Formula, Space group, System, Method, Remark, Result, lab value
orthorhombic yttrium palladium silicide YPd2Si, No. 62, "crystal structure from r²SCAN, lattice constants ordered c < b < a", LAK + Boltzmann transport with a constant mean free path, the same calculation in r2SCAN missed its lab check; so anisotropic that a polycrystal's value can lie far from the mean, 1/(e·abs(mean RH)) at 295 K 3.31 ×10²² cm⁻³; Hall mobility per nm of mean free path at 295 K 0.657 cm²/(V s), -
gaseous CoCp(CNMe)⁺, -, "quartet, cation of: (cyclopentadienyl)(methyl isocyanide)cobalt", PBE0-D3(BJ)//ωB97X-D3(BJ), "the doublet is spin-contaminated, so the true gap may differ much", doublet-state electronic energy with respect to the quartet state 0.42 eV, -
tetragonal molybdenum disilicide, No. 139, -, PBEsol on r²SCAN geometries, -, formation enthalpy -0.6 eV per atom, formation enthalpy = -31.48 kcal/mol (298 K)
amorphous In-Ga oxide (In:Ga = 1:1), -, "In atom (bonded to 5 O; 3.76 Å from the defect) at an O vacancy (charge 0; the missing O was bonded to 1 In and 2 Ga; nearest metals Ga at 1.4 Å, Ga at 1.6 Å, In at 2.6 Å, In at 3.8 Å and In at 3.9 Å)", r²SCAN, not checked against measurements; a learned potential made the glass; with the core hole its sign may differ, "In 1s binding energy shift in the initial-state approximation, relative to the In mean in the pristine film -0.22 eV; initial-state In 1s core-level shift (CLS) from the same atom's binding energy in the pristine structure -0.19 eV", -
non-crystalline SiBCN with 8 atom % H (represented by Si28B24N54C8H10), -, "reaction B-C + H2 → B-H + H-C of one molecule with one B-C bond, at one 1.42 Å bond picked for a low product, with the attacked B bonded to 1 N and 1 C, and the leaving C to 1 B and 2 Si at angles of 117° and 125° to the bond, at the transition state", r²SCAN+rVV10, the glass is a bond-switching model; other bonds change too; the attacked bond doesn't fully break, net Bader charge of the boron atom under attack 2.06 e; Bader charge on the leaving C atom -2.37 e; Bader charge q of the attacking H from the incoming molecule -0.39 e; partial charge (Bader) on the transferred H 0.15 e, -
amorphous Ga-Zn oxide (Ga:Zn = 5:1), -, "O atom (bonded to 3 Ga; 2.95 Å from the defect) at interstitial H (charge -1; as a hydroxyl; nearest metals Ga at 2.5 Å, Ga at 2.6 Å, Ga at 2.6 Å, Ga at 2.7 Å and Ga at 2.8 Å)", r²SCAN, "such values missed their lab check; a learned potential made the glass; metals trap two of the electrons, and in HSE06 such forms are almost never as stable as charge +1", ¹⁷O quadrupolar coupling constant C_Q 5.45 MHz; electric field gradient asymmetry parameter 0.58, -
ferroelectric orthorhombic zirconia, -, interstitial W, HSE, this charge state isn't settled, "nearest-neighbour W–O distance, charge state 0 2.08 angstrom", -
"hydroxylated monoclinic HfO2(-111), with 2.3 terminal OH and 2.3 bridging OH per nm²", -, "reaction Hf(NMe2)4 → Hf(NMe2)3* + NMe2* (with further changes of bonds; Hf(NMe2)4 = tetrakis(dimethylamido)hafnium), 1.31 nm² cell, gas at 10 Pa", transition-state theory on r²SCAN+rVV10, this method missed its lab check on sticking probabilities; with estimated vibrations, log10 of the pre-exponential factor for the reaction from the adsorbed state in s⁻¹ at 250 °C 12.7; decadic logarithm of the rate coefficient in s⁻¹ for reaction out of the adsorbed state at 250 °C 4.8, -
the aqueous equilibrium [Al(H2O)6]³⁺ + CO3²⁻ ⇌ [Al(HCO3)(OH)(H2O)4]⁺ + H2O, -, "ligand, in any protonation state: carbonate", ωB97M-V/SMD//B3LYP-D4 with 12 explicit outer waters, this method missed its lab check; the method's mean absolute error on like measurements is 1.8 log units, log10 of the complex formation constant at 25 °C 9.4; ΔG° of reaction at 25 °C -53.6 kJ/mol, -
P21/c monoclinic phase of Hf0.5Zr0.5O2 with Ti dopants occupying 6.25% of cation sites, -, "film constrained in plane to the (111) net of the polar phase, biaxially strained by +3%, own lowest-energy orientation, alloy modeled by one Hf15Zr15Ti2O64 SQS", r²SCAN+rVV10, not checked against measurements, energy relative to the polar orthorhombic Pca2_1 film -42.8 meV per formula unit, -
"Cu (111), bare", -, "reaction CHO2* + H2 → HCOOH + H* at a full inhibitor layer of HCOOH (bound by HCOOH → CHO2* + ½ H2; 6.7 per nm²), cell footprint 1.48 nm², gas pressure set to 10 Pa", transition-state theory on r²SCAN+rVV10, this method missed its lab check on layers' densities and losses, "base-10 logarithm of the per-site net rate in s⁻¹ at 150 °C, assuming no competing reactions -2.7; base-10 logarithm of the per-site net rate in s⁻¹ at 250 °C, assuming no competing reactions -1.6; base-10 logarithm of the per-site net rate in s⁻¹ at 350 °C, assuming no competing reactions -0.8; base-10 logarithm of the per-site net rate in s⁻¹ at 450 °C, assuming no competing reactions -0.3", -
the gas-phase reaction SnH3Br → SnH2Br + H, -, -, a collision-limit estimate on ωB97M(2)//PBE0-D3(BJ), not checked against measurements, upper bound on log10(k∞/s⁻¹) at 200 °C -17.2; upper bound on log10(k∞/s⁻¹) at 300 °C -11.2; upper bound on log10(k∞/s⁻¹) at 400 °C -7.0, -
Pb, Fm-3m, r2SCAN structure, LAK + Boltzmann transport with a constant relaxation time, the same calculation in r2SCAN missed its lab check on Hall coefficients for a constant mean free path; the mean Hall coefficient's sign depends on the scattering that is assumed, ordinary Hall coefficient R0 in the weak-field limit at 295 K (negative for electron-like carriers) -0.167 ×10⁻¹⁰ m³/C, -
amorphous ternary oxide containing indium and zinc in a mole ratio of 1 to 3, -, "O atom (bonded to 1 In and 3 Zn; 3.53 Å from the defect) at interstitial H (charge +1; as a hydroxyl; nearest metals Zn at 2.1 Å, Zn at 2.4 Å, In at 2.6 Å, In at 2.7 Å and Zn at 2.7 Å)", HSE06 on r²SCAN geometries, "such values missed their lab check; a learned potential made the glass; includes a lasting rearrangement of the glass; the sign means little, as η is near 1", ¹⁷O quadrupolar coupling constant C_Q -1.70 MHz, -
a-MoO3 with 4.1 OH/nm² (Mo native oxide model), -, "reaction MoCl5 → MoCl4* + Cl* at a full inhibitor layer of 3-hexyne (bound by hexyne + H* → C6H11*; 2.7 per nm²), less one molecule per cell,, supercell area of 1.46 nm²", rev-vdW-DF2//r²SCAN+rVV10, not checked against measurements; one patch of a glass that a learned potential made; the top may be a constrained point on the way into the layer, "apparent activation energy relative to the separated reactants -0.46 eV; activation barrier relative to the adsorbed state 0.27 eV; shift of the transition-state energy by the inhibitor, inhibited less uninhibited surface, each at its best site 0.29 eV", -
gaseous MoHF2⁻, -, "quintet, anion of: difluorohydridomolybdenum", ωB97X-D3(BJ), -, zero-point energy 0.201 eV, -
an extra Sr atom in hydrogenated amorphous silicon carbonitride (SiCN:H) with 39% H, -, "charge +2, Fermi level at mid-gap, mean over cells' lowest sites", r²SCAN+rVV10 on r²SCAN geometries, not checked against measurements; the glass is a bond-switching model; the glass settled further in some cells, solution energy relative to bulk Sr -0.29 eV; solution energy relative to an isolated Sr atom -2.27 eV, -
OH-covered amorphous SiO2 (4.1 nm⁻²), -, "etch step (*O)2SiF2 + H2O(g) → (*O)SiF2(OH) + *OH (H2O breaking the Si-O back bond; once the site has reacted with 1 HF), initial bond lengths at one Si site: Si–F 1.57 and 1.57 Å, Si–O 1.61 and 1.61 Å, cell area 1.45 nm²", transition-state theory on ωB97M-V//r²SCAN+rVV10 with a CCSD(T) cluster correction, "r2SCAN+rVV10 missed its lab check on barriers; a higher saddle may lie on the way; one patch of a glass that a learned potential made; one site of one small amorphous model; the surface is metastable, as it has a lower form", "log10 of the rate of passing over the activation barrier in s⁻¹ per available site, gas reactant at 1 Torr, 250 °C -7.9; log10 of the rate of passing over the activation barrier in s⁻¹ per available site, gas reactant at 1 Torr, 600 °C -3.9; log10 of the unimolecular rate constant in s⁻¹ at 25 °C, adsorbed state to transition state -15.4; log10 of the unimolecular rate constant in s⁻¹ at 250 °C, adsorbed state to transition state -3.5; log10 of the unimolecular rate constant in s⁻¹ at 600 °C, adsorbed state to transition state 2.9", -
amorphous ternary oxide containing indium and gallium in a mole ratio of 1 to 2, -, "O atom (bonded to 3 Ga; 3.68 Å from the defect) at interstitial H (charge +1; as a hydroxyl; nearest metals Ga at 2.4 Å, Ga at 2.5 Å, In at 2.6 Å, In at 2.9 Å and In at 3.1 Å)", HSE06 on r²SCAN geometries, such values missed their lab check; a learned potential made the glass, ¹⁷O quadrupolar coupling constant C_Q 5.57 MHz, -
CH3OH* → CH3O* + H* on Mo(110) precovered with 6.2 Br/nm², -, A = 1.12 nm², harmonic transition-state theory on rev-vdW-DF2, this method missed its lab check on clean surfaces' barriers; any barrier to entering the layer is left out, "log10 of the reactive sticking probability at 300 °C, assuming no blocking by the layer 0.0", -
SrF2 (111) surface, -, "reaction Sr* + 2 F* + H(Me2amd)(g) → Sr vacancy + SrF(Me2amd)(g) + HF(g) (Me2amd = N,N'-dimethylacetamidinate) at a top Sr atom (originally bonded to 7 F), cell area 1.29 nm²", rev-vdW-DF2//r²SCAN+rVV10, r2SCAN+rVV10 missed its lab check on which materials etch, ΔE_overall per atom removed 6.63 eV, -
amorphous ternary oxide containing indium and gallium in a mole ratio of 3 to 1, -, "O atom (bonded to 3 In and 1 Ga; 3.57 Å from the defect) at interstitial H (charge +1; as a hydroxyl; nearest metals In at 2.6 Å, In at 2.7 Å, In at 2.8 Å, Ga at 2.9 Å and In at 3.5 Å)", HSE06 on r²SCAN geometries, "such values missed their lab check; a learned potential made the glass; the sign means little, as η is near 1", ¹⁷O quadrupolar coupling constant C_Q 2.34 MHz, -
bilayer of α-In2Se3 (fourfold side down) in AbBcA AcCbA stacking, -, "stacking listed bottom to top, anions in uppercase", rev-vdW-DF2, "not checked against measurements; rough, as the gap is nearly or fully closed; a layer's own planes slip at some shifts, so it may keep its form only by symmetry", dipole potential step (upper vacuum relative to lower vacuum) -1843.7 mV, -
"silicon (100) surface, 2×1 dimer reconstruction, with one hydrogen atom on each dimer atom", -, "reaction Si-H* + MoO2Cl2 → Si-(MoO2Cl2·H)*, supercell area of 1.18 nm²", r²SCAN+rVV10, -, "H-Mo distance of the bond formed in the reaction, in the product geometry 1.69 angstrom; O-Si distance of the bond formed in the reaction, in the product geometry 1.67 angstrom", -
hexagonal close-packed titanium, -, Be on a lattice site, GGA-PBEsol, this method missed its lab check, "P_min, lowest principal value of the elastic dipole tensor Pij (P > 0 for expansion) -6.5 eV; median of the three elastic dipole tensor eigenvalues (positive when the crystal tends to expand) -5.8 eV; maximum eigenvalue of the elastic dipole tensor Pij (positive = expansive) -5.8 eV", -
insertion TiCl4(g) + SiH2(g) → Ti(SiH2Cl)Cl3(g), -, -, ωB97X-D3(BJ), -, Ti–Cl interatomic distance for the bond that reacts in the first reactant 2.16 angstrom; Mayer bond order (MBO) of the reactive Ti–Cl bond in the first reactant 1.20; net charge on the Ti atom in reactant 1 by Hirshfeld partitioning 0.42 e, -
bare NiAl(110) surface, -, "surface Ni atom (bonded to 6 Al and 4 Ni, and to N of the adsorbate; 0.1 Å below the adsorbate-free surface's top heavy atom) beside intact adsorbed NH, coverage = 1.08/nm2", r²SCAN ΔSCF on r²SCAN+rVV10 geometries, "its lab check passed, but had no case like this", "Ni 2p3/2 core-level binding energy relative to EF (calibrated against one experimental peak) 852.66 eV; XPS chemical shift of Ni 2p3/2 from the substrate component -0.21 eV; initial-state part of BE(Ni 2p3/2) − BE(substrate Ni 2p3/2) 0.01 eV; Ni 2p3/2 XPS shift due to final-state effects, measured from the substrate's own peak -0.22 eV", -
SiH4 on an a-InGaZnO4 surface with an OH density of 6.9 nm⁻², -, associative (non-dissociative) adsorption at 0.86 nm⁻², ωB97M-V//r²SCAN+rVV10, "not checked against measurements; one small patch, and a learned potential made the glass; the surface is metastable, as it has a lower form", "E_slab+ads − E_slab − E_ads,free -0.40 eV", -
isolated neutral Si–Cu atom pair, -, "lowest-energy electronic solution found, vs. two non-interacting atoms", scalar-relativistic ωB97M-V, not checked against measurements, potential energy of interaction with the atoms 0.2 Å apart 7745.8 eV; potential energy of interaction with the atoms 0.25 Å apart 4889.4 eV; potential energy of interaction with the atoms 0.3 Å apart 3192.3 eV; potential energy of interaction with the atoms 0.35 Å apart 2162.2 eV; potential energy of interaction with the atoms 0.4 Å apart 1503.7 eV; potential energy of interaction with the atoms 0.45 Å apart 1074.8 eV, -
"fluorinated wurtzite ZnO(0001), with 5.6 bridging F per nm²", -, "etch step *ZnF + HF(g) → *ZnF-F + H (on 1 O) (HF splitting its H-F bond), at a site with one O that starts bonded to Zn at 1.93, Zn at 1.93, Zn at 1.93 and Zn at 1.98 Å, 1.08 nm² cell", transition-state theory on rev-vdW-DF2//r²SCAN+rVV10, not checked against measurements; a barrierless path may exist; the polar slab has an unscreened field, "log₁₀[r(1 Torr, 250 °C)/s⁻¹] for reaction from the gas phase (r per free site) -0.5; log₁₀[r(1 Torr, 600 °C)/s⁻¹] for reaction from the gas phase (r per free site) 0.9; common logarithm of the rate coefficient in s⁻¹ for crossing the barrier from the adsorbed state at 25 °C -7.7; common logarithm of the rate coefficient in s⁻¹ for crossing the barrier from the adsorbed state at 250 °C 1.2; common logarithm of the rate coefficient in s⁻¹ for crossing the barrier from the adsorbed state at 600 °C 6.0", -
amorphous InGaZnO_x (In/Ga/Zn molar ratio 1/3/2), -, "Ga atom (bonded to 4 O; 3.95 Å from the defect) at an O vacancy (charge 0; the missing O was bonded to 2 In and 1 Ga; nearest metals Ga at 1.6 Å, In at 1.7 Å, In at 2.2 Å, Zn at 2.7 Å and Ga at 2.7 Å)", r²SCAN, such values missed their lab check; a learned potential made the glass, C_Q(⁷¹Ga) 18.1 MHz; electric field gradient asymmetry parameter 0.33, -
gaseous VOCl⁺, -, cation of: chlorooxovanadium, ωB97M-V//ωB97X-D3(BJ), -, ground state multiplicity M 2, -